GaP, Si atom occupying a Ga lattice site adjacent to a Ga vacancy (Si_Ga–V_Ga), in its lowest form at each charge by DD-r2SCAN (remark: not checked against measurements) → charge-state -2 relaxation volume, Fermi level pinned to the valence band edge -15.9 Å3, Ω_rel for q = -2 with EF at the conduction-band minimum -10.1 Å3, minimum dE_f/dε over defect orientations for biaxial tensile strain in the (001) plane, q = -2, EF at the VBM 87 meV/%, largest (most positive) strain derivative of the formation energy among defect orientations, (001) biaxial tension, charge state -2, Fermi level at the valence band maximum 111 meV/%, strain derivative of the defect formation energy for uniaxial stress along [110] (tensile strain positive), charge state -2, EF at the VBM, minimum over defect orientations 37 meV/%, maximum strain derivative of the defect formation energy over orientations, uniaxial tension along [110], charge state -2, Fermi level at the VBM 55 meV/%
RuO2 (P42/mnm, #136), Cl_i diffusion, at rest Cl takes a site of O and pushes that atom out, at the highest saddle for diffusion in three dimensions, Cl next to 6 O and 3 Ru, host O displaced off the lattice sites by DFT-r2SCAN (remark: run without spin, though r2SCAN would give the crystal moments; rough, from a coarse k-mesh) → relaxation volume 9.7 Å3